First-principles data

Within r2SCAN+rVV10 with HSE06 band edges, Fe on the Al site in monoclinic Ag2Al2TeSe3 (C2) is found to have a (1−/0) acceptor level above the valence band of 1.31 eV and a (1−/0) acceptor level below the conduction band of 0.88 eV.
The (001) surface of tetragonal Ag3AsSe4 (I-42m) (terminated by a half layer of Ag, with 2 Se beneath) was studied in r2SCAN+rVV10, where its isotropic part of the surface stress tensor (positive for tension) equals 0.5 N/m.
Within r²SCAN, the (110) surface of Cu3Au-type Pd3Sn (terminated by a half layer of PdSn, with 2 Pd beneath) is found to have a workfunction of 4.60 eV.
Within r²SCAN, a dilute Sb solute in MnP-type nickel monosilicide (remark: it replaces Si) is found to have a heat of solution ΔH_sol at the solubility limit of 1.35 eV and a ΔV of 10.0 Å³ per solute atom.
Within r²SCAN, the (11-21) surface of ScPtIn (P-62m) (ending in 2 Pt over 2 Sc and, on the other side, ending in Pt over In) is found to have a mean specific surface energy of 1.24 J m⁻² and an average tensile surface stress (τ11 + τ22)/2 of 1.5 N/m.
Be on the B site in monoclinic NaPbB5O9 (P21/c) (Wyck. 4e, frac. coords [0.33, 0.11, 0.73]) was studied in r2SCAN with HSE06 band edges, where its E_ZPL (electron capture, initial charge 0) equals 4.85 eV, its relaxation energy E_rel (electron capture, initial charge 0) equals 1.35 eV, its avg. phonon energy (e⁻ capture at q = 0) equals 98 meV, its classical barrier for electron capture by multiphonon emission at a center of charge 0 equals 2.26 eV, its PL peak position for radiative electron capture by the 0 charge state equals 3.50 eV and its luminescence band width at 300 K for capture of an electron by the defect with charge 0 equals 0.88 eV.
Within r2SCAN+rVV10, the (001) surface of La3InTe2 (Immm) (ending in LaTe over LaIn) is found to have a workfunction of 3.02 eV.
Within r²SCAN, interstitial Ni (Ni_i) diffusion in zinc blende ZnS (q=0) (remark: this method missed its lab check) is found to have an energy barrier for migration in three dimensions of 0.69 eV.
N on S's site in HgCd2Se2S (Cmc21) was studied in r2SCAN+rVV10 with HSE06 band edges, where its (1−/0) acceptor level above the valence band equals 0.08 eV and its (1−/0) acceptor level below the conduction band equals 1.12 eV.
Within HSE06, C on the O site adjacent to Ca on the Hf site in baddeleyite-type hafnium oxide (remark: shallow levels aren't counted) is found to have a most negative thermodynamically stable charge state of -4 e.
The (11-20) surface of Y3Mg3Ir2Pt (P-62m) (ending in Mg over 2 Y) was studied in r²SCAN, where its workfunction equals 3.03 eV.
The (0001) surface of C40 tantalum digermanide (TaGe2-terminated, with TaGe2 beneath) was studied in r²SCAN, where its isotropic part of the surface stress tensor (positive for tension) equals 3.2 N/m.
The (100) surface of tetragonal ScMnAsO (P4/nmm) (ScMnAsO-terminated, with ScMnAsO beneath) was studied in r²SCAN, where its theoretical electronic band gap of the surface equals 0.00 eV.
Within HSE06, K on the C site in 4H-silicon carbide (P63mc) (2b site (1/3, 2/3, 0.44)) (remark: further charges may be stable) is found to have a (2−/1−) double acceptor level above the valence band of 2.81 eV and a (2−/1−) double acceptor level below the conduction band of 0.33 eV.
tetragonal AgCuIn2S4 (I-4) was studied in r²SCAN, where its hull distance equals 6 meV per atom, its cohesive energy equals 3.52 eV atom⁻¹ and its ρ equals 4.81 g/cm^3.
A missing Sn atom in orthorhombic SrSnS3 (Pnma) was studied in HSE06, where its (2+/3+) triple donor level above the valence band equals 0.03 eV, its (2+/3+) triple donor level below the conduction band equals 1.58 eV, its (0/2+) transition level above the valence band equals 0.94 eV, its (0/2+) transition level below the conduction band equals 0.67 eV, its (2−/0) transition level above the valence band equals 1.34 eV and its (2−/0) transition level below the conduction band equals 0.27 eV.